Computed values

With r2SCAN on HSE06 geometries, we obtain for the point defect Ge_i in diamond cubic Si (charge +1, spin 1/2, about C3v symmetry, nucleus: Si with 4 Si at 2.35 to 2.38 Å, 5.09 Å from the atom with the most spin) (remark: this charge is never the stable one; probably depends on the cell's size; rough, as it's sensitive to the k-mesh; the isotropic part lacks core polarization) an isotropic ²⁹Si hyperfine parameter A_iso of -24.4 MHz and an anisotropic part b of the silicon-29 hyperfine interaction (where A∥ = a + 2b) of -3.53 MHz.

Calculations on the (N_i + N_i) complex in 4H-SiC [P6_3mc] (4H polytype, charge -1, spin 1/2, about C1 symmetry, nucleus: Si with 4 C at 1.90 to 1.99 Å and 1 N at 1.97 Å, 1.97 Å from the atom with the most spin) with DD-PBE0 on HSE06 geometries (remark: this charge is never the stable one; the isotropic part lacks core polarization) yield an isotropic ²⁹Si hyperfine parameter A_iso of 18.1 MHz and an anisotropic part b of the silicon-29 hyperfine interaction (where A∥ = a + 2b) of -2.19 MHz.

Calculations on the (Mg_Si + H_i) complex in alpha-quartz SiO2 [P3_221] (charge 0, spin 1/2, about C1 symmetry, nucleus: Si with 4 O at 1.61 Å, 1.61 Å from the atom with the most spin) with PBEsol on HSE06 geometries (remark: the isotropic part lacks core polarization) yield an isotropic ²⁹Si hyperfine parameter A_iso of 17.0 MHz and an anisotropic part b of the silicon-29 hyperfine interaction (where A∥ = a + 2b) of 0.72 MHz.

Calculations on Zr on Si's site in β-Si3N4 [P63/m] (charge -1, spin 1/2, about Cs symmetry, nucleus: Si with 4 N at 1.66 to 1.77 Å, 2.94 Å from the atom with the most spin) with r2SCAN on HSE06 geometries (remark: the isotropic part lacks core polarization) yield an isotropic ²⁹Si hyperfine parameter A_iso of -24.3 MHz and an anisotropic part b of the silicon-29 hyperfine interaction (where A∥ = a + 2b) of -0.87 MHz.